Computed values

DD-PBE0 on HSE06 geometries gives the Cl–vacancy complex (Cl$_\text{O}$–V$_\text{Al}$) in sapphire (Al$_{2}$O$_{3}$) (charge -1, spin 1/2, about C1 symmetry, nucleus: Al with 6 O at 1.85 to 1.97 Å, 3.01 Å from the atom with the most spin) (remark: the isotropic part lacks core polarization) an isotropic ²⁷Al hyperfine coupling a of -2.31 MHz and an axial ²⁷Al hyperfine coupling b (A∥ = a + 2b) of 0.70 MHz. DD-PBE0 on HSE06 geometries gives Cl on N's site in wurtzite AlN (space group P63mc) (charge +1, spin 1/2, about Cs symmetry, nucleus: Al with 4 N at 1.90 to 1.93 Å and 1 Al at 2.59 Å, 2.59 Å from the atom with the most spin, mean of 2 alike) (remark: the isotropic part lacks core polarization) an isotropic ²⁷Al hyperfine coupling a of 6.05 MHz and an axial ²⁷Al hyperfine coupling b (A∥ = a + 2b) of 9.22 MHz.